Calculated properties

Q: What does DFT (r2SCAN) give for tetragonal MgNiAl5 (P4/mmm)?
A: The mean atomic volume is 16.2 Å³ per atom.